{"compound": "AlMg₂Si₂", "space_group": "P1̄", "method": "r2SCAN meta-GGA", "reflectance at 450 nm [%]": 61, "reflectance at 550 nm [%]": 55, "reflectance at 633 nm [%]": 53, "reflectance at 650 nm [%]": 53}
{"compound": "AgAu₃Zr₄", "space_group": "P4mm", "method": "r2SCAN meta-GGA", "reflectance at 450 nm [%]": 61, "reflectance at 550 nm [%]": 56, "reflectance at 633 nm [%]": 51, "reflectance at 650 nm [%]": 50}
{"compound": "Ir₂ScSi₂", "space_group": "P4/nmm", "method": "r2SCAN meta-GGA", "reflectance at 450 nm [%]": 45, "reflectance at 550 nm [%]": 50, "reflectance at 633 nm [%]": 51, "reflectance at 650 nm [%]": 51}
{"compound": "AgBaBi", "space_group": "P6₃/mmc", "method": "r2SCAN+rVV10", "reflectance at 450 nm [%]": 42, "reflectance at 550 nm [%]": 55, "reflectance at 633 nm [%]": 51, "reflectance at 650 nm [%]": 50}
{"compound": "Cu₅Ga₂Zn", "space_group": "I4/mmm", "method": "r2SCAN meta-GGA", "reflectance at 450 nm [%]": 63, "reflectance at 550 nm [%]": 64, "reflectance at 633 nm [%]": 64, "reflectance at 650 nm [%]": 64}
{"compound": "RhScZr₂", "space_group": "P4mm", "method": "r2SCAN meta-GGA", "reflectance at 450 nm [%]": 52, "reflectance at 550 nm [%]": 56, "reflectance at 633 nm [%]": 58, "reflectance at 650 nm [%]": 59}
{"compound": "CaCd₂Cu₉", "space_group": "P4/mbm", "method": "r2SCAN meta-GGA", "reflectance at 450 nm [%]": 62, "reflectance at 550 nm [%]": 65, "reflectance at 633 nm [%]": 77, "reflectance at 650 nm [%]": 79}
{"compound": "CaAg10Ga2", "space_group": "Fmmm", "method": "r2SCAN meta-GGA", "reflectance at 450 nm [%]": 72, "reflectance at 550 nm [%]": 79, "reflectance at 633 nm [%]": 82, "reflectance at 650 nm [%]": 82}
{"compound": "L21 CuNi₂Sn", "method": "r2SCAN meta-GGA", "reflectance at 450 nm [%]": 33, "reflectance at 550 nm [%]": 44, "reflectance at 633 nm [%]": 48, "reflectance at 650 nm [%]": 49}
{"compound": "CCuHf₃", "space_group": "Cmcm", "method": "r2SCAN meta-GGA", "reflectance at 450 nm [%]": 36, "reflectance at 550 nm [%]": 51, "reflectance at 633 nm [%]": 57, "reflectance at 650 nm [%]": 57}
{"compound": "TaRhP", "space_group": "P-62m", "method": "r2SCAN meta-GGA", "reflectance at 450 nm [%]": 45, "reflectance at 550 nm [%]": 53, "reflectance at 633 nm [%]": 50, "reflectance at 650 nm [%]": 50}
{"compound": "Sc3Ni2RuGa3", "space_group": "P-62m", "method": "r2SCAN meta-GGA", "reflectance at 450 nm [%]": 50, "reflectance at 550 nm [%]": 45, "reflectance at 633 nm [%]": 45, "reflectance at 650 nm [%]": 45}
{"compound": "HfMnNb₂", "space_group": "Immm", "method": "r2SCAN meta-GGA", "reflectance at 450 nm [%]": 63, "reflectance at 550 nm [%]": 61, "reflectance at 633 nm [%]": 59, "reflectance at 650 nm [%]": 58}
{"compound": "O₂PtRh", "space_group": "R3̄m", "method": "r2SCAN meta-GGA", "reflectance at 450 nm [%]": 37, "reflectance at 550 nm [%]": 41, "reflectance at 633 nm [%]": 44, "reflectance at 650 nm [%]": 44}
{"compound": "BPt₆Zn₂", "space_group": "Fm3̄m", "method": "r2SCAN meta-GGA", "reflectance at 450 nm [%]": 62, "reflectance at 550 nm [%]": 67, "reflectance at 633 nm [%]": 71, "reflectance at 650 nm [%]": 70}
{"compound": "GeSbSc₂", "space_group": "Cmcm", "method": "r2SCAN meta-GGA", "reflectance at 450 nm [%]": 45, "reflectance at 550 nm [%]": 46, "reflectance at 633 nm [%]": 45, "reflectance at 650 nm [%]": 45}